Computed values

| crystal | space group | case | experiment | theory | result |
|---|---|---|---|---|---|
| cubic BaSnO3 | Pm-3m | - | bulk modulus = 145.87 GPa (cubic, ceramic, 298 K, about 95% dense, derived from measured E and G) | PET-OMAD-S (machine-learned potential) | K0 146 GPa |
| Sn2AsI | #166 | pressure: 3 GPa | - | DFT-LDA | density of states N(E) averaged over approximately EF ± 0.2 eV 0.144 states/eV per atom |